DFT results

rev-vdW-DF2//r2SCAN+rVV10 run on bare InAs(110) surface, reaction HfCl4 → HfCl3* + Cl* (dissociative adsorption), 1.57 nm² surface cell (remark: not checked against measurements) finished: E_ads before reaction (negative = bound) = -0.96 eV, overall reaction energy, from the separated reactants to the product = -0.55 eV
CCSD(T)//ωB97X-D3(BJ) run on gas-phase dissociative electron attachment e⁻ + MgCpBr → MgCp⁻ + Br (remark: not checked against measurements) finished: thermodynamic threshold energy at 0 K = 3.31 eV
optB86b-vdW run on 3-layer stack of InSe in AbbA CaaC AccA stacking, stacking notation starts at the bottom, capitals mark anions (remark: not checked against measurements) finished: site-averaged electrostatic potential difference φ_2 − φ_1 (layers indexed bottom to top) = 25.2 mV, site-averaged electrostatic potential difference φ_3 − φ_2 (layers indexed bottom to top) = -18.9 mV
r²SCAN run on a-GaZnO (Ga:Zn = 5:1), Ga atom (with a share of the trapped electrons; neighbours O at 1.90, 1.91 and 2.09 Å; nearest metal Ga at 2.54 Å; 1.79 Å from the defect) at an O vacancy holding one H (charge -1; as H on metal; the missing O was bonded to 2 Ga and 1 Zn; nearest metals Ga at 1.2 Å, Ga at 1.8 Å, Zn at 2.5 Å, Ga at 3.3 Å and Ga at 3.3 Å) (remark: not checked against measurements; a learned potential made the glass; metals trap two of the electrons, and in HSE06 such forms are almost never as stable as charge +1; without the cell's charged background, about 0.2 eV higher per unit of positive charge; with the core hole its sign may differ) finished: initial-state chemical shift of the Ga 1s binding energy from its mean in the defect-free film = -0.46 eV, initial-state gallium 1s core-electron binding energy minus that of the same atom without the defect = -0.43 eV
r2SCAN+rVV10 run on NH2 adsorbed on bare β-Si3N4(0001), coverage 0.67 per nm², intact (remark: the surface is metastable, as it has a lower form) finished: shortest N_ads–Si_surf bond distance = 1.69 Å, shortest H-bond donated by the adsorbate (N–H···N, H···acceptor distance) = 2.31 Å, maximum change in N–H bond length upon adsorption = -0.014 Å
r2SCAN+rVV10 run on OH-covered a-InGaZnO₄ with 6.9 OH nm⁻², reaction O-AlCl2* + H2O → O-AlCl(OH)* + HCl (co-reactant's ligand exchange; following O-H* + AlCl3 → O-AlCl2* + HCl; the grafted Al is bonded to one O and one OH of the surface), 1.16 nm² surface cell (remark: one patch of a glass that a learned potential made) finished: zero-point energy correction to the activation energy from the adsorbed state = -0.06 eV, ΔE_ZPE of the TS with respect to the separated reactants = 0.05 eV, zero-point energy correction to the adsorption energy before reaction = 0.12 eV, ZPE(separated products) − ZPE(separated reactants) = -0.07 eV
LAK run on ZrCo₂Si₂ (#139) (remark: not checked against measurements) finished: Fermi surface area (both spin channels included) = 22.9 Å⁻², Fermi velocity averaged over the Fermi surface = 5.23 ×10⁵ m/s, electronic density of states at the Fermi energy, N(EF) = 0.390 states/(eV atom)
RPBE ΔSCF on r2SCAN+rVV10 geometries run on bare RuAl(110) surface, Cl atom (in Cl3Hf; bonded to Hf; Cl-Hf 2.38 Å) of reacted HfCl4 (split into Cl3Hf (on Al and Ru) and Cl (on Al and Ru)), areal coverage of 1.00 per square nanometer (remark: not checked against measurements; other products may be lower) finished: Cl 2p3/2 core-electron binding energy shift (ΔCEBE) relative to Cl bound to Hf in an isolated HfCl₄ molecule once the adsorbate-free substrate's work function is added = -2.79 eV
HSE run on alpha-BeO, vacancy-mediated C diffusion on the O sublattice, path: the lowest for long-range travel within one plane, charge 0 (remark: not checked against measurements) finished: activation barrier for hopping = 3.03 eV
transition-state theory on optB88-vdW//r2SCAN+rVV10 run on amorphous HfO2 with 6.7 OH per nm², reaction O-H* + Hf(NMe2)4 → O-Hf(NMe2)3* + HNMe2 (Hf(NMe2)4 = tetrakis(dimethylamido)hafnium) at a full inhibitor layer of hexanethiol (bound by HexSH + OH* → C6H13S* + H2O; 4.2 per nm²), 1.19 nm² cell, gas at 10 Pa (remark: not checked against measurements; a higher saddle may lie on the way; from a constrained structure, not a true saddle; one patch of a glass that a learned potential made; the top may be a constrained point on the way into the layer; with estimated vibrations) finished: log10 of the net rate per site in s⁻¹ at 150 °C, for this reaction in the absence of competing ones = -33.6, log10 of the net rate per site in s⁻¹ at 250 °C, for this reaction in the absence of competing ones = -28.7, log10 of the net rate per site in s⁻¹ at 350 °C, for this reaction in the absence of competing ones = -25.4
GGA-PBEsol run on Sr-substituted polar orthorhombic ZrO₂ with Sr on 3.12% of cation sites and 1.56% of the O sites vacant to compensate it, relaxed lattice parameters and positions (zero stress), one Zr₃₁SrO₆₃ SQS, no configurational averaging (remark: not checked against measurements) finished: average ion-clamped dielectric constant ε∞ = 5.44
ωB97M-V//ωB97X-D3(BJ) run on the gas-phase ion-pair formation e⁻ + Hf(NMe2)2(OH)2 → Hf(NMe2)(OH)2⁺ + NMe2⁻ + e⁻ (remark: not checked against measurements) finished: thermodynamic threshold energy at 0 K = 9.45 eV
ωB97M-V//PBE0-D3(BJ) run on gaseous Ru(CO)4(PF3) finished: ground-state spin multiplicity (2S+1) = 1
PBE0-D3(BJ)/SMD//B3LYP-D4 run on Ge-H oxidation of GeH(GeH₃)₂-H (Ge cluster model) by Br₂(aq), 3 further explicit waters, etchant at 1 mol/L (remark: this method missed its lab check) finished: reactant-complex free energy at 25 °C, referenced to the free reactants = 28.0 kJ mol⁻¹, free energy of the product complex with respect to the isolated reactants at 25 °C = -209.9 kJ mol⁻¹
r2SCAN+rVV10 on rescaled r2SCAN geometries run on Mo₃Si (#223), fluorine trapped by the molybdenum vacancy, F coordinated by 3 Mo and 3 Si, vacancy formation energy included, F from HF releasing H₂, removed Mo referenced to elemental Mo (remark: not checked against measurements) finished: heat of solution without zero-point correction = 3.69 eV, zero-point-corrected dissolution energy (zero-point term from r²SCAN) = 3.63 eV
r²SCAN run on MgO (Fm-3m), (211) surface, 15.4 Å slab, relaxed in the 1×1 cell, cut between atomic planes 0.86 Å apart, with Mg and O outermost on both sides, for the Mg atom 1.21 Å below the outermost atom finished: out-of-plane displacement Δz from the bulk site (positive outward) = 0.00 Å, displacement parallel to the surface from the ideal bulk site = 0.06 Å, Bader charge = 1.67 e, closest Mg-O contact = 2.005 Å
a collision-limit estimate on ωB97M-V//PBE0-D3(BJ) run on gas-phase reaction InMe2F → InMeF + Me (remark: not checked against measurements) finished: log10(k∞,max/s⁻¹) at 200 °C = -11.2, log10(k∞,max/s⁻¹) at 300 °C = -6.1, log10(k∞,max/s⁻¹) at 400 °C = -2.5
r²SCAN run on zinc-blende CdS (F-43m), interstitial Al finished: nearest-neighbour distance dNN of Al (neighbour: S), charge +3 = 2.27 Å
r2SCAN on r2SCAN+rVV10 geometries run on densified amorphous SiO2, one H2 molecule, at one cell's lowest site, centred 2.7 Å from the nearest atom of the undisturbed glass, closest contact H to O 2.47 Å (remark: not checked against measurements; the glass is a bond-switching model) finished: dissolution energy (referenced to the free gas, negative if favorable) = 0.01 eV
transition-state theory on PBE0-D3(BJ) run on the gas-phase reaction BiH2(NiPr2) → BiH2(NHiPr) + propene (remark: not checked against measurements) finished: log10 k∞ (s⁻¹) at 200 °C = -13.1, log10 k∞ (s⁻¹) at 300 °C = -8.4, log10 k∞ (s⁻¹) at 400 °C = -5.1
rev-vdW-DF2 run on solid Sn(C5H8NS2)(Me)2Cl (C5H8NS2 has SMILES S=C([S-])N1CCCC1), crystalline molecular solid, P-1 symmetry, primitive-cell Z = 2 finished: mean distance between bonded tin and chlorine atoms = 2.511 Å, mean distance between bonded tin and sulfur atoms = 2.654 Å, mean distance between bonded tin and carbon atoms = 2.143 Å, shortest intermolecular S···S distance = 3.36 Å, shortest intermolecular sulfur–hydrogen contact distance = 2.82 Å, shortest intermolecular H···H distance = 2.21 Å
ωB97M-V//ωB97X-D3(BJ) run on fragmentation of gaseous Cr(OH) into Cr⁻ and OH upon electron attachment (remark: not checked against measurements) finished: thermodynamic threshold energy at 0 K = 3.09 eV
PBEsol (partly with r2SCAN force constants) + T-matrix and Boltzmann transport run on alpha-Ga₂O₃ (#167), In incorporated on the Ga sublattice, neutral defects at 1e20 cm⁻³ (remark: the same calculation in r2SCAN missed its lab check) finished: mean defect-induced phonon scattering rate at 1.5 THz = 0.31 ns⁻¹, mean defect-induced phonon scattering rate at 2 THz = 1.2 ns⁻¹, mean defect-induced phonon scattering rate at 3 THz = 18 ns⁻¹, mean defect-induced phonon scattering rate at 4 THz = 43 ns⁻¹, mean defect-induced phonon scattering rate at 6 THz = 24 ns⁻¹, mean defect-induced phonon scattering rate at 8 THz = 49 ns⁻¹
r2SCAN ΔSCF on r2SCAN+rVV10 geometries run on pristine Mo(110), N atom (bonded to 2 C and Si, and to Mo of the surface; one of 2 alike) of intact adsorbed SiMe2(NMe2)2, areal coverage of 0.89 per square nanometer (remark: not checked against measurements; at best metastable, as a reacted form is lower) finished: chemical shift of the nitrogen 1s binding energy relative to N with 2 C and one Si as neighbours in bis(dimethylamino)dimethylsilane vapour, with the surface's pre-adsorption work function added = 0.89 eV, initial-state part of the N 1s shift (relative to N bonded to 2 C and Si in gaseous SiMe2(NMe2)2, after adding the adsorbate-free surface's work function) = 3.26 eV, final-state (screening) part of the N 1s shift (relative to N bonded to 2 C and Si in gaseous SiMe2(NMe2)2, after adding the adsorbate-free surface's work function) = -2.37 eV
r2SCAN with HSE06 band edges run on monoclinic ZrO₂ (#14), Pd interstitial, optimal growth conditions for doping, Pd at 0 eV on a chemical-potential scale where the pure element is 0 (remark: a lower state may be missing; an unsure finite-size correction; not checked against measurements) finished: defect formation energy of the +4 charge state for EF at the valence band edge = -3.11 eV, defect formation energy of the +3 charge state for EF at the valence band edge = -2.66 eV
r2SCAN ΔSCF on r2SCAN+rVV10 geometries run on bare TiN(100), F atom (bonded to Mo, and to Ti of the surface; one of 4 alike) of intact adsorbed MoF6, coverage 0.86 per nm² (remark: not checked against measurements) finished: F 1s core-electron binding energy shift (ΔCEBE) relative to F bound to Mo in an isolated MoF₆ molecule once the adsorbate-free substrate's work function is added = -6.02 eV, initial-state F 1s chemical shift referenced to Mo-bonded F in the free MoF₆ molecule, after adding the surface's pre-adsorption work function = -3.63 eV, electronic relaxation part of the work-function-corrected fluorine 1s XPS shift vs. F attached to Mo in MoF₆ vapour (Φ of the adsorbate-free surface added) = -2.39 eV
RPBE//r2SCAN+rVV10 run on bare Co(0001), reaction WCl5 → WCl4* + Cl*, 0.84 nm² cell (remark: r2SCAN+rVV10 missed its lab check on barriers; its electronic state is in doubt) finished: ETS − EIS, with the adsorbed state as initial state (IS) = 0.08 eV
LAK on r2SCAN geometries run on a-InGaO (In:Ga = 1:2), O atom (bonded to 2 In and 1 Ga; 3.77 Å from the defect) at an O vacancy (charge +2; the missing O was bonded to 1 In and 2 Ga; nearest metals Ga at 1.7 Å, Ga at 1.9 Å, In at 2.2 Å, In at 3.2 Å and Ga at 3.5 Å) (remark: such values missed their lab check; a learned potential made the glass; the sign means little, as η is near 1) finished: ¹⁷O quadrupolar coupling constant C_Q = -3.88 MHz
r2SCAN molecular dynamics run on Si(100)-(2×1), with one F on each dimer atom, one impact of a neutral 25 eV H atom, incident along the normal, on a line that passes 1.31 Å from Si 2.5 Å below the top and 0.63 Å from Si 3.9 Å below the top, slab at 0 K (remark: not checked against measurements; a longer run might end differently; one trajectory, not a mean) finished: final count N_broken of broken slab bonds = 0.00
B3LYP-D4/C-PCM with no outer waters run on aqueous [Pd(OH)₂(H₂O)₄]²⁺ ion, octahedral, spin multiplicity 1 finished: bond length r(O-H) at the H bearing the most positive charge = 0.979 Å, ZPE = 341.8 kJ mol⁻¹, number of atoms coordinated to Pd = 6
r2SCAN on HSE06 geometries run on tetragonal SrTiO₃, Ti monovacancy, charge -1, spin 1/2, about C1 symmetry, nucleus: O with 1 O at 1.32 Å, 1 Ti at 2.39 Å and 4 Sr at 2.74 to 2.84 Å, 1.32 Å from the atom with the most spin (remark: this charge is never the stable one; the state is in doubt; some of the distortion may be the host's own; the sign means little, as η is near 1) finished: ¹⁷O nuclear quadrupole coupling e²Qq/h = 14.5 MHz
ωB97M(2)//PBE0-D3(BJ) run on the gas-phase reaction P(iBu)3 → PH(iBu)2 + Me2C=CH2 (remark: not checked against measurements) finished: ΔH‡ (298 K), one step = 312.7 kJ mol⁻¹